Computed values

formula  method  remark  shift in threshold voltage [V]  extra thickness [Å]  (E − E_crystalline oxide) per cation [eV]
amorphous SiO2/predominantly crystalline HfO2 with an oxide layer of 75% tantalum and 25% barium  r2SCAN  a learned potential made the glass  -0.510  3.260  -0.461
amorphous SiO2/predominantly crystalline HfO2 with an oxide layer of 75% vanadium and 25% magnesium  r2SCAN  a learned potential made the glass  -0.154  3.091  -0.192
amorphous SiO2/predominantly crystalline HfO2 with an oxide layer of 75% titanium and 25% gallium  r2SCAN  a learned potential made the glass  0.003  2.336  0.202
amorphous SiO2/predominantly crystalline HfO2 with an oxide layer of 75% thallium and 25% titanium  r2SCAN  a learned potential made the glass  -0.962  2.646  -0.594
SiO2(amorphous)/HfO2(largely crystalline) with a layer of PrO_x containing 3.6×10¹⁴ cations/cm²  r2SCAN  a learned potential made the glass; this method failed its lab check  -0.309  1.392  -0.691
SiO2(amorphous)/HfO2(largely crystalline) with a layer of NbO_x containing 3.6×10¹⁴ cations/cm²  r2SCAN  a learned potential made the glass; this method failed its lab check  -0.245  1.720  0.014
amorphous SiO2/predominantly crystalline HfO2 with an oxide layer of 75% dysprosium and 25% samarium  r2SCAN  a learned potential made the glass  -0.396  2.580  -0.099
SiO2(amorphous)/HfO2(largely crystalline) with a layer of GeO_x containing 3.6×10¹⁴ cations/cm²  r2SCAN  a learned potential made the glass; this method failed its lab check  0.013  1.422  0.408